{"formula": "KNaAmTaO5", "sg": "P4/nmm", "xc": "r2SCAN", "absolute local spin moment on Am including SOC [μB]": 5.37}
{"formula": "Cs3AmF8", "sg": "I4/mmm, tetragonal", "xc": "r2SCAN", "absolute local spin moment on Am including SOC [μB]": 3.59, "total spin magnetization with SOC [μB per formula unit]": 3.83}
{"formula": "CrNiPdPt", "sg": "I-4m2, tetragonal", "xc": "r2SCAN", "absolute local spin moment on Cr including SOC [μB]": 3.06, "absolute local spin moment on Ni including SOC [μB]": 0.78}
{"formula": "Ca3Fe2W2O12", "sg": "R3m", "xc": "r2SCAN+U", "absolute local spin moment on Fe including SOC [μB]": 3.97}
{"formula": "GaPaCl5", "sg": "C2/c, monoclinic", "xc": "r2SCAN+rVV10", "absolute local spin moment on Pa including SOC [μB]": 0.85}
{"formula": "K2Rh2NpS6", "sg": "C2/m, monoclinic", "xc": "r2SCAN", "absolute local spin moment on Np including SOC [μB]": 2.73}
{"formula": "PuAsN", "sg": "Cmcm", "xc": "r2SCAN", "absolute local spin moment on N including SOC [μB]": 0.22, "total spin magnetization with SOC [μB per formula unit]": 3.94}
{"formula": "TlHgUBr6", "sg": "P-31c, trigonal", "xc": "r2SCAN+U", "absolute local spin moment on U including SOC [μB]": 1.21}
{"formula": "SrOs2O8", "sg": "C2/m, monoclinic", "xc": "r2SCAN+rVV10", "absolute local spin moment on Os including SOC [μB]": 0.32, "total spin magnetization with SOC [μB per formula unit]": 1.95}
{"formula": "W2RuIr9", "sg": "P4/mmm, tetragonal", "xc": "r2SCAN", "absolute local spin moment on Ru including SOC [μB]": 0.00}
{"formula": "SrMnIrP2", "sg": "I-4m2, tetragonal", "xc": "r2SCAN", "absolute local spin moment on Mn including SOC [μB]": 2.99}
{"formula": "W2CrRh9", "sg": "P4/mmm, tetragonal", "xc": "r2SCAN", "absolute local spin moment on Cr including SOC [μB]": 3.00, "total spin magnetization with SOC [μB per formula unit]": 2.49}
{"formula": "BaCoAuP", "sg": "P4/nmm, tetragonal", "xc": "r2SCAN", "absolute local spin moment on Co including SOC [μB]": 0.68, "total spin magnetization with SOC [μB per formula unit]": 0.72}
{"formula": "NpTaO5", "sg": "C2/c", "xc": "r2SCAN", "absolute local spin moment on Np including SOC [μB]": 1.56}
{"formula": "ReSe2Cl12", "sg": "Fdd2, orthorhombic", "xc": "r2SCAN+rVV10", "absolute local spin moment on Re including SOC [μB]": 1.70}
{"formula": "NiNp3O10", "sg": "P-1, triclinic", "xc": "r2SCAN", "absolute local spin moment on Ni including SOC [μB]": 1.56}